Benchmark for umbite (K2ZrSi3O9·H2O)

Density
- expt.: 2.79 g/cm³ (umbite, single crystal)
- calculated, DFT (r2SCAN): 2.8 g/cm³